alpha-Al2O3 (R-3c), Ca on Al's site next to F on O's site, charge +2, spin 1, about C1 symmetry, nucleus: Ca with 1 F at 2.10 Å and 5 O at 2.14 to 2.28 Å, part of the defect, 4.06 Å from the atom with the most spin
functional: DD-PBE0 on HSE06 geometries
remark: the isotropic part lacks core polarization
A$_{iso}$(⁴³Ca): -12.9 MHz
anisotropic ⁴³Ca hyperfine constant b (A∥ = a + 2b): 1.60 MHz

monoclinic HfO$_{2}$ (P2$_{1}$/c), Zr$_{Hf}$–Ca$_{Hf}$ pair, charge -1, spin 1/2, about C1 symmetry, nucleus: Ca with 7 O at 2.20 to 2.39 Å, part of the defect, 2.36 Å from the atom with the most spin
functional: DFT-HSE06
remark: this charge is never the stable one; the isotropic part lacks core polarization
A$_{iso}$(⁴³Ca): -9.33 MHz
anisotropic ⁴³Ca hyperfine constant b (A∥ = a + 2b): -2.45 MHz